crystal	symmetry	theory	density [g/cm³]	energy relative to the most stable decomposition products [meV/atom]	cohesive energy E$_{c}$ [eV atom⁻¹]
KNaZnGe	Pmmn	r2SCAN+rVV10	3.12	32	2.11